At the LAK on r²SCAN geometries level, a Zn atom (neighbours O at 1.93, 1.96, 2.02 and 2.12 Å; nearest metal Zn at 3.10 Å; 2.3 Å from the defect) at an O vacancy (charge +2; the missing O was bonded to 2 In and 2 Zn; nearest metals In at 2.0 Å, Zn at 2.3 Å, Zn at 2.3 Å, In at 3.0 Å and Zn at 3.4 Å) in amorphous In-Ga-Zn-O (In:Ga:Zn = 3:1:1) (remark: such values missed their lab check; a learned potential made the glass; includes a lasting rearrangement of the glass) shows a quadrupole coupling C_Q of ⁶⁷Zn of -22.3 MHz and a field-gradient asymmetry η of 0.62. According to HSE06 on r²SCAN geometries, a Zn atom (bonded to 4 O at 1.91 to 2.08 Å) in amorphous In-Ga-Zn-O (In:Ga:Zn = 1:1:2) (no defects, quench #1) (remark: such values missed their lab check; a learned potential made the glass) has a quadrupole coupling C_Q of ⁶⁷Zn of 20.9 MHz. At the LAK on r²SCAN geometries level, a Zn atom (bonded to 4 O at 1.93 to 2.03 Å) in amorphous InGaZnO₄ (no defects, quench #5) (remark: such values missed their lab check; a learned potential made the glass) shows a quadrupole coupling C_Q of ⁶⁷Zn of -21.0 MHz. At the r2SCAN level, a Zn atom (bonded to 5 O; 3.84 Å from the defect) at an O vacancy holding two H (charge +2; as one H on metal and a hydroxyl; the missing O was bonded to 1 In and 3 Zn; nearest metals Zn at 1.9 Å, Zn at 2.2 Å, In at 2.3 Å, Zn at 2.8 Å and Zn at 3.1 Å) in amorphous In-Zn-O with In:Zn = 1:5 (remark: such values missed their lab check; a learned potential made the glass) shows a quadrupole coupling C_Q of ⁶⁷Zn of 23.5 MHz and a field-gradient asymmetry η of 0.17. According to HSE06 on r²SCAN geometries, a Zn atom (bonded to 4 O; 3.00 Å from the defect) at interstitial H (charge -1; as H on metal; nearest metals Zn at 1.7 Å, In at 2.0 Å, In at 2.6 Å, Zn at 3.0 Å and Ga at 3.1 Å) in amorphous In-Ga-Zn-O (In:Ga:Zn = 5:1:6) (remark: such values missed their lab check; a learned potential made the glass; usually not the lowest form at this charge) has a quadrupole coupling C_Q of ⁶⁷Zn of -17.9 MHz. At the LAK on r²SCAN geometries level, a Zn atom (bonded to 4 O; 2.91 Å from the defect) at interstitial H (charge -1; as a hydroxyl; nearest metals Zn at 2.3 Å, Zn at 2.4 Å, Zn at 2.5 Å, Zn at 2.7 Å and Zn at 2.9 Å) in amorphous In-Zn-O with In:Zn = 1:3 (remark: such values missed their lab check; a learned potential made the glass; it may ionize in a larger cell; metals trap two of the electrons, and in HSE06 such forms are almost never as stable as charge +1; includes a lasting rearrangement of the glass) shows a quadrupole coupling C_Q of ⁶⁷Zn of 27.7 MHz. According to LAK on r²SCAN geometries, a Zn atom (bonded to 4 O and 1 H; to 4 O without the defect; 2.17 Å from the defect) at an O vacancy holding two H (charge 0; as two H on metals; the missing O was bonded to 3 In; nearest metals In at 1.9 Å, In at 2.2 Å, In at 2.3 Å, Zn at 2.9 Å and Zn at 3.2 Å) in amorphous In-Ga-Zn-O (In:Ga:Zn = 4:2:3) (remark: such values missed their lab check; a learned potential made the glass) has a quadrupole coupling C_Q of ⁶⁷Zn of 24.3 MHz. At the r2SCAN level, a Zn atom (bonded to 4 O at 1.91 to 2.03 Å) in amorphous In-Ga-Zn oxide (In:Ga:Zn = 1:3:6) (defect-free, quenched sample 1) (remark: such values missed their lab check; a learned potential made the glass) shows a quadrupole coupling C_Q of ⁶⁷Zn of 18.1 MHz and a field-gradient asymmetry η of 0.65. According to r2SCAN, a Zn atom (bonded to 4 O; 3.89 Å from the defect) at an O vacancy (charge +2; the missing O was bonded to 2 Ga and 1 Zn; nearest metals Ga at 1.9 Å, Ga at 2.0 Å, Zn at 2.2 Å, Zn at 3.1 Å and Ga at 3.2 Å) in amorphous Ga-Zn oxide (Ga:Zn = 1:1) (remark: such values missed their lab check; a learned potential made the glass) has a quadrupole coupling C_Q of ⁶⁷Zn of 27.7 MHz and a field-gradient asymmetry η of 0.64. According to LAK on r²SCAN geometries, a Zn atom (bonded to 3 O; to 4 O without the defect; 3.74 Å from the defect) at interstitial H (charge -1; as a hydroxyl; nearest metals Ga at 2.5 Å, In at 2.5 Å, In at 2.6 Å, In at 2.7 Å and Zn at 2.8 Å) in amorphous In-Ga-Zn-O (In:Ga:Zn = 1:1:4) (remark: such values missed their lab check; a learned potential made the glass; it may ionize in a larger cell; metals trap two of the electrons, and in HSE06 such forms are almost never as stable as charge +1; includes a lasting rearrangement of the glass) has a quadrupole coupling C_Q of ⁶⁷Zn of 54.1 MHz. According to r2SCAN, a Zn atom (bonded to 4 O; 3.57 Å from the defect) at an O vacancy holding two H (charge +2; as one H on metal and a hydroxyl; the missing O was bonded to 2 In and 2 Zn; nearest metals Zn at 2.0 Å, In at 2.1 Å, In at 2.6 Å, Zn at 3.0 Å and Zn at 3.0 Å) in amorphous In-Zn-O with In:Zn = 1:2 (remark: such values missed their lab check; a learned potential made the glass) has a quadrupole coupling C_Q of ⁶⁷Zn of 22.5 MHz and a field-gradient asymmetry η of 0.78. At the LAK on r²SCAN geometries level, a Zn atom (bonded to 5 O at 1.93 to 2.32 Å) in amorphous In-Ga-Zn oxide (In:Ga:Zn = 3:1:2) (defect-free, quenched sample 7) (remark: such values missed their lab check; a learned potential made the glass) shows a quadrupole coupling C_Q of ⁶⁷Zn of 21.7 MHz. At the r2SCAN level, a Zn atom (bonded to 4 O; 3.12 Å from the defect) at interstitial H (charge -1; as a hydroxyl; nearest metals Zn at 2.4 Å, Zn at 2.4 Å, Zn at 2.6 Å, Zn at 2.6 Å and Zn at 2.7 Å) in amorphous Ga-Zn-O with Ga:Zn = 1:5 (remark: such values missed their lab check; a learned potential made the glass; metals trap two of the electrons, and in HSE06 such forms are almost never as stable as charge +1; includes a lasting rearrangement of the glass) shows a quadrupole coupling C_Q of ⁶⁷Zn of 23.8 MHz and a field-gradient asymmetry η of 0.78. According to r2SCAN, a Zn atom (bonded to 4 O; 3.86 Å from the defect) at an O vacancy (charge 0; the missing O was bonded to 3 In and 1 Ga; nearest metals Ga at 1.6 Å, In at 1.9 Å, In at 2.4 Å, In at 2.4 Å and Ga at 3.5 Å) in amorphous In-Ga-Zn-O (In:Ga:Zn = 2:1:2) (remark: such values missed their lab check; a learned potential made the glass) has a quadrupole coupling C_Q of ⁶⁷Zn of 11.2 MHz and a field-gradient asymmetry η of 0.50. According to r²SCAN with semicore states, a Zn atom (bonded to 5 O at 1.88 to 2.29 Å) in amorphous Ga-Zn-O with Ga:Zn = 2:1 (no defects, quench #1) (remark: such values missed their lab check; a learned potential made the glass) has a quadrupole coupling C_Q of ⁶⁷Zn of -33.6 MHz. According to HSE06 on r²SCAN geometries, a Zn atom (neighbours O at 1.82, 1.91, 1.99 and 2.25 Å; nearest metal Zn at 2.88 Å; 2.77 Å from the defect) at interstitial H (charge +1; as a hydroxyl; nearest metals Zn at 2.6 Å, In at 2.7 Å, Zn at 2.8 Å, In at 2.9 Å and In at 3.2 Å) in amorphous In-Zn-O with In:Zn = 5:1 (remark: such values missed their lab check; a learned potential made the glass) has a quadrupole coupling C_Q of ⁶⁷Zn of -40.7 MHz and a field-gradient asymmetry η of 0.80.